formula  space group  case  method  remark  result
Ta2MoS4Se2  P-6m2, no. 187  -3% biaxial strain in the (0001) plane  LDA  -  DOS within ~0.2 eV of E_F 0.558 states/eV per atom; strain energy per atom 29.26 meV per atom; mean in-plane stress (negative in compression) -8.524 GPa
NaInAs  C2/m  +1% biaxial strain in the (001) plane  PBEsol  -  DOS within ~0.2 eV of E_F 0.108 states/eV per atom; strain energy per atom 0.694 meV per atom; mean in-plane stress (negative in compression) 0.491 GPa
Sc2Mn3Ga  R-3m, no. 166  at 5 GPa  TM  -  DOS within ~0.2 eV of E_F 0.785 states/eV per atom
Ni3Sb2  Ibam, no. 72  -  mBEEF  -  DOS within ~0.2 eV of E_F 0.459 states/eV per atom
RuPtP  F-43m, no. 216  +1% biaxial strain in the (110) plane, other dimensions held  MGGAC  -  DOS within ~0.2 eV of E_F 0.335 states/eV per atom; ⟨v_F⟩ 8.607 10⁵ m/s
Mn2Fe3Pt2Ni  Pmm2, no. 25  -  HSE06  not the ground state; doubtful: it relaxed to a cell whose proportions differ from the given one's by over 8%  DOS within ~0.2 eV of E_F 0.227 states/eV per atom; DOS spin polarization near E_F -7.66 %; maximum spin magnetic moment on a single atom 4.225 μB
AgPbSBr  P4/nmm  -  r2SCAN  -  DOS within ~0.2 eV of E_F 0.141 states/eV per atom
Eu2O2Se  P-3m1, no. 164  -  PBEsol+SOC  -  DOS within ~0.2 eV of E_F 1.803 states/eV per atom; maximum spin magnetic moment on a single atom 6.061 μB; maximum magnitude of the site-projected orbital moment 0.949 μB